Computed values

Σ51 (551)[1-10] symmetric tilt grain boundary in CsCl-type RhAl | RPBE (remark: not checked against measurements) | work of separation of the interface 2.33 J m⁻²
Σ59 (3 3 10)[1-10] symmetric tilt grain boundary in bcc Ta | r2SCAN meta-GGA (remark: not checked against measurements; may depend on the cell's size) | work of separation of the interface 4.49 J m⁻²